Simulation summary

crystal	space group	functional	remark	conduction-band effective mass [m₀]
InB₄P₄Sb	I4̄	LDA	-	0.35
ordered Sr₀.₅Ca₀.₅S	R3̄m	PBEsol	-	0.40
Rb₂CuAgZn₂Se₄	C2/m	HISS	-	0.27
Bi₂Sb₄O₈S	P1̄	LDA	-	0.54
Cu2SbAsS8	C2	rVV10	-	0.63
RbLiI₂O₆	Pm	r²SCAN+rVV10	-	0.57
Ca₂CdZnTe₂Se₂	Pmm2	mTASK	-	0.28
YBS₃	C2/m	r2SCAN	doubtful: two programs disagree under PBEsol	1.07
Mg₄GeSe₅	I4/m	TASK	-	0.15
LiSnGaF₆	P312	r2SCAN	-	0.64
InAl₂GaO₆	Cm	PBEsol	-	0.29
InAsO₄	Cmcm	r2SCAN	-	0.30